Calculations on an YScCS(11-20) slab (space group R3m) (d$_{slab}$ = 7.1 Å) with hybrid DFT (HSE06) yield an electron affinity of 2.38 eV.

Calculations on an Al$_{2}$SiTe(110) slab (space group I-42d) (d$_{slab}$ = 6.3 Å) with DFT (r2SCAN) yield an electron affinity of 4.99 eV.